Calculated properties

crystal & system & functional & remark & A_iso(¹³⁹La) [MHz] & axial component T of the ¹³⁹La A-tensor (A∥ = a_iso + 2T) [MHz] \\
\hline
hexagonal lanthanum oxide & O self-interstitial, charge -1, spin 1/2, about C2h symmetry, nucleus: La with 8 O at 2.35 to 2.85 Å, 2.65 Å from the atom with the most spin, mean of 4 alike & r²SCAN on HSE06 geometries & this charge is never the stable one; the isotropic part lacks core polarization & -13.6 & 1.77 \\